DFT results

1. clean ruthenium (0001) surface, tricarbonyl(trimethylenemethane)ruthenium adsorbed on a full inhibitor layer of aniline (bound by aniline → C6H6N* + ½ H2; 1.9 per nm²), less one molecule per cell,, supercell area of 1.57 nm²: optB88-vdW//r2SCAN+rVV10 (remark: not checked against measurements) molecular adsorption energy (negative if bound) -3.19 eV
2. SiC in P6<sub>3</sub>mc, (0001) double Shockley stacking fault (6,2), 4H polytype, Zhdanov notation read towards the Si face, free-electron concentration n = 2×10²⁰ cm⁻³: r2SCAN (remark: not checked against measurements) planar fault energy -70.4 mJ/m²
3. CFBr<sub>2</sub> + Cl⁻ channel of DEA to gaseous CFClBr<sub>2</sub>: B2GP-PLYP-D3(BJ)//ωB97X-D3(BJ) (remark: not checked against measurements) thermochemical onset at 0 K -0.42 eV
4. water-induced Si–O bond rupture in a low-κ organosilicate modeled as a Si(OSiH<sub>3</sub>)(CH<sub>3</sub>)<sub>2</sub>-OSiH<sub>3</sub> cluster in aqueous solution, extra explicit H2O: 3, medium: pure water, mechanism: associative: PBE0-D3(BJ)/SMD//B3LYP-D4 (remark: this method missed its lab check; the change with temperature is unreliable) log10 k (Eyring, per bond, k in s⁻¹, 80 °C, pure water) -7.5, log10 k (Eyring, per bond, k in s⁻¹, 160 °C, pure water) -5.5
5. CH2F2 adsorbed on α-cristobalite SiO2(101) with 4.9 single silanols per nm², coverage 0.61 per nm², intact: rev-vdW-DF2//r2SCAN+rVV10 (remark: the same calculation in r2SCAN+rVV10 missed its lab check) adsorption energy (negative if bound) -0.30 eV
6. the hcp Ru(0001) / 7 atomic planes of N-terminated rock-salt TiN(111) / bcc Mo(110) junction, listed from the bottom up, matched at 15:12:14 surface cells, strained by up to 3.8%, each crystal's close-packed rows turned from the last one's by 19° then 0°: RPBE (remark: the same calculation in r2SCAN missed its lab check; an idealized interface) adhesion work at the interface of the bottom Ru with TiN 1.87 J/m2, W<sub>ad</sub> between the TiN and the upper Mo 3.79 J/m2
7. bond scission in SiCl<sub>3</sub>I* yielding SiCl<sub>3</sub>* + I* on hexagonal MoSi<sub>2</sub>(10-11) terminated by Si atoms: r2SCAN+rVV10//rev-vdW-DF2 (remark: the same calculation in rev-vdW-DF2 missed its lab check) activation energy (E<sub>a</sub>) relative to the adsorbed reactant state 0.42 eV, E<sub>a</sub>,app (from the gas-phase reactant) -0.13 eV
8. SiMe2(NMe2)2 adsorbed on bare Ir(111), coverage 0.98 per nm², intact: r2SCAN+rVV10 shortest bond from adsorbate N to surface Ir 2.27 Å, maximum change in Si–N bond length upon adsorption 0.085 Å, maximum change in C–N bond length upon adsorption 0.045 Å, maximum change in Si–C bond length upon adsorption -0.018 Å
9. Cu in Fm-3m, zirconium at a substitutional copper site at the extrinsic stacking fault on the (111) plane: RPBE on r2SCAN geometries (remark: not checked against measurements) ΔE<sub>seg</sub> (site adjacent to the fault plane, nearest position, negative = segregation favored) -0.047 eV
10. corundum (Al<sub>2</sub>O<sub>3</sub>), C incorporated on the O sublattice (CO), charge state +4, off-site C (interstitial–vacancy-like), free-carrier scattering neglected, defect concentration 1×10²⁰ cm⁻³, directionally averaged: PBEsol (partly with r2SCAN force constants) + T-matrix and Boltzmann transport (remark: the same calculation in r2SCAN missed its lab check on dopants that give free carriers) κ<sub>lat</sub> at 300 K with the defects modeled as pure mass disorder 36.3 W/(m K)
11. SiH<sub>2</sub>Cl<sub>2</sub> adsorbed on Cl-terminated Ge(100)-(2×1) with one Cl per dimer atom, molecular adsorption, coverage 0.78 nm⁻²: HSE06-D3//r2SCAN+rVV10 (remark: not checked against measurements) adsorption energy (negative if bound) -0.32 eV
12. one Sn atom on free-standing monolayer 1H-WSe2 with two neighbouring Se vacancies in the upper face: rev-vdW-DF2 on r2SCAN+rVV10 geometries (remark: the same calculation in r2SCAN+rVV10 missed its lab check) adsorption energy at the most stable site, relative to the isolated atom (positive = bound) 3.23 eV, saddle-point energy for permeation relative to the free atom 1.77 eV, ΔE<sub>min</sub> (ref. adatom on pristine sheet) -2.25 eV, E<sub>TS</sub> for penetration vs. adatom on the pristine sheet 2.75 eV